At the harmonic transition-state theory on optB88-vdW//rev-vdW-DF2 level, HI dissociation (HI* → H* + I*) on Co/Si-terminated CoSi(100) carrying 6.0 preadsorbed I per square nanometre (in-plane cell area 1.17 nm²) (remark: the same calculation in rev-vdW-DF2 missed its lab check on clean surfaces' barriers) shows a base-10 logarithm of the forward reaction rate constant in s⁻¹ at 200 °C of 5.4, a base-10 logarithm of the forward reaction rate constant in s⁻¹ at 300 °C of 6.6, a base-10 logarithm of the forward reaction rate constant in s⁻¹ at 400 °C of 7.5, a log₁₀(k_−1/s⁻¹), reverse step, per site with θ = 1 for each reacting adsorbate, T = 300 °C of 7.4 and a log10 of the unblocked reaction probability per gas-surface encounter at 300 °C (no blocking by the layer) of -5.2.
At the harmonic transition-state theory on r2SCAN+rVV10//rev-vdW-DF2 level, the reaction Ru(CH2CHCHCH2)(PhEt)* + O* → Ru(CH2CHCHCH2)* + cyclo[C(CH2CH3)(O)CHCHCHCHCH]* on Ru(0001) precovered with 7.5 O per nm² (1.59 nm² cell, PhEt: ethylbenzene) (remark: the same calculation in rev-vdW-DF2 missed its lab check on clean surfaces' barriers; an adsorbate's ring lies on the surface, and has nearly left its metal; an adsorbed state may be short-lived; the barrier may be far too high, as the path may not begin at the reactant's lowest pose; the barrier may be too low, as DFT didn't follow the whole path; DFT didn't follow the whole path; may be too fast, as any rise to the separated fragments isn't counted) shows a log10 of the forward rate constant in s⁻¹ at 200 °C, per site at unit coverages of -3.7, a log10 of the forward rate constant in s⁻¹ at 300 °C, per site at unit coverages of -0.8 and a log10 of the forward rate constant in s⁻¹ at 400 °C, per site at unit coverages of 1.2.